With rev-vdW-DF2//r2SCAN+rVV10, we obtain for (cyclopentadienyl)tris(dimethylamido)hafnium adsorbed on a full inhibitor layer of (dimethylamino)trimethylsilane (bound by SiMe3(NMe2) → SiC5H14N* + ½ H2; 1.9 per nm²), less one molecule per cell, on Ru(0001) (clean surface) (1.57 nm² cell) (remark: not checked against measurements) an E_ads of the molecule (negative = bound) of -1.67 eV.
Calculations on p-toluidine adsorbed on methylated amorphous SiO2 with 2.8 Si-CH3/nm² and 1.4 OH/nm² (model of SiOCH) (1.45 nm² cell) with rev-vdW-DF2//r2SCAN+rVV10 (remark: not checked against measurements; one patch of a glass that a learned potential made; the slab may have a lower form) yield an E_ads of the molecule (negative = bound) of -1.00 eV.
Calculations on bis(ethylcyclopentadienyl)ruthenium adsorbed on a full inhibitor layer of butanethiol (bound by BuSH + OH* → C4H9S* + H2O; 5.6 per nm²), less one molecule per cell, on Cu2O(100) slab with 5.6 bridge-bonded OH per nm² (native Cu oxide model) (1.43 nm² cell) with optB88-vdW//r2SCAN+rVV10 (remark: not checked against measurements) yield an E_ads of the molecule (negative = bound) of -0.95 eV.
With ωB97M-V//r2SCAN+rVV10, we obtain for HfCl4 adsorbed on a full inhibitor layer of aniline (bound by aniline + OH* → C6H6N* + H2O; 4.5 per nm²), less one molecule per cell, on amorphous Al2O3 with 7.2 OH/nm² (1.11 nm² cell) (remark: not checked against measurements; one patch of a glass that a learned potential made; the slab has a lower form) an E_ads of the molecule (negative = bound) of -1.87 eV.
With rev-vdW-DF2//r2SCAN+rVV10, we obtain for MoO2Cl2 adsorbed on a full inhibitor layer of aniline (bound by aniline + OH* → C6H6N* + H2O; 2.7 per nm²) on amorphous MoO3 with 4.1 OH per nm² (a model of molybdenum's native oxide) (1.46 nm² cell) (remark: not checked against measurements; one patch of a glass that a learned potential made) an E_ads of the molecule (negative = bound) of -0.67 eV.
With optB88-vdW//r2SCAN+rVV10, we obtain for tricarbonyl(trimethylenemethane)ruthenium adsorbed on a full inhibitor layer of (dimethylamino)trimethylsilane (bound by SiMe3(NMe2) + H* → SiC3H9* + C2H7N; 3.9 per nm²), less one molecule per cell, on amorphous Ta2O5 with 4.7 OH per nm² (1.27 nm² cell) (remark: not checked against measurements; one patch of a glass that a learned potential made; the slab has a lower form) an E_ads of the molecule (negative = bound) of -0.66 eV.
Calculations on (cyclopentadienyl)tris(dimethylamido)hafnium adsorbed on a full inhibitor layer of 2,2,6,6-tetramethyl-3,5-heptanedione (enol) (bound by Hthd → C11H19O2* + ½ H2; 1.3 per nm²), less one molecule per cell, on Cu(111) (clean surface) (1.48 nm² cell) with r2SCAN+rVV10 (remark: not checked against measurements) yield an E_ads of the molecule (negative = bound) of -1.43 eV.
Calculations on MoCl5 adsorbed on a full inhibitor layer of 3-hexyne (bound by hexyne → C6H9* + ½ H2; 3.4 per nm²) on W(110) (clean surface) (1.48 nm² cell) with rev-vdW-DF2//r2SCAN+rVV10 (remark: not checked against measurements; the adsorbed precursor is ionized, so this holds only at about one per cell) yield an E_ads of the molecule (negative = bound) of -1.24 eV.
Calculations on Mo(CO)6 adsorbed on silicon (100) surface, 2×1 dimer reconstruction, with one chlorine atom on each dimer atom (1.18 nm² cell) with r2SCAN+rVV10 (remark: not checked against measurements) yield an E_ads of the molecule (negative = bound) of -0.33 eV.
Calculations on tricarbonyl(cycloheptatriene)molybdenum adsorbed on clean TiN(100) surface (1.16 nm² cell) with rev-vdW-DF2//r2SCAN+rVV10 (remark: not checked against measurements; the adsorbed molecule has a nearly broken bond) yield an E_ads of the molecule (negative = bound) of -1.86 eV.
With ωB97M-V//r2SCAN+rVV10, we obtain for HfCl4 adsorbed on a full inhibitor layer of bis(dimethylamino)dimethylsilane (bound by SiMe2(NMe2)2 + H* → SiC4H12N* + C2H7N; 1.7 per nm²), less one molecule per cell, on amorphous HfO2 with 6.7 OH/nm² (1.19 nm² cell) (remark: not checked against measurements; one patch of a glass that a learned potential made) an E_ads of the molecule (negative = bound) of -2.23 eV.
Calculations on tetrakis(dimethylamido)hafnium adsorbed on a full inhibitor layer of aniline (bound by aniline → C6H6N* + ½ H2; 2.0 per nm²), less one molecule per cell, on Co(0001) (clean surface) (1.47 nm² cell) with optB88-vdW//r2SCAN+rVV10 (remark: not checked against measurements; it binds more strongly between the inhibitors) yield an E_ads of the molecule (negative = bound) of -1.34 eV.
Calculations on H2O adsorbed on a full inhibitor layer of benzotriazole (bound by benzotriazole + NH2* → C6H4N3* + NH3; 3.4 per nm²) on a-Si3N4 with an areal density of 4.3 per nm² for NH2 and 4.3 per nm² for NH (1.16 nm² cell) with HSE06-D3(BJ)//r2SCAN+rVV10 (remark: r2SCAN+rVV10 missed its lab check on layers' densities and losses; one patch of a glass that a learned potential made; the slab has a lower form) yield an E_ads of the molecule (negative = bound) of -0.56 eV.
Calculations on tricarbonyl(trimethylenemethane)ruthenium adsorbed on a full inhibitor layer of acetic acid (bound by AcOH + OH* → C2H3O2* + H2O; 3.4 per nm²) on amorphous WO3 with 4.1 OH per nm² (a model of tungsten's native oxide) (1.46 nm² cell) with optB88-vdW//r2SCAN+rVV10 (remark: not checked against measurements; one patch of a glass that a learned potential made) yield an E_ads of the molecule (negative = bound) of -0.97 eV.
Calculations on methoxo(methyl)bis(methylcyclopentadienyl)hafnium adsorbed on bare Mo(110) (1.12 nm² cell) with rev-vdW-DF2//r2SCAN+rVV10 (remark: this method missed its lab check on desorption; crowded by its periodic images; the adsorbed molecule has a nearly broken bond) yield an E_ads of the molecule (negative = bound) of -2.42 eV.
Calculations on MoO2Cl2 adsorbed on a full inhibitor layer of acetic acid (bound by AcOH + OH* → C2H3O2* + H2O; 4.5 per nm²) on hydroxylated m-ZrO2(-111) slab carrying 4.5 bridging OH per nm² (1.33 nm² cell) with HSE06-D3(BJ)//r2SCAN+rVV10 (remark: not checked against measurements; includes a rearrangement of the surface) yield an E_ads of the molecule (negative = bound) of -2.00 eV.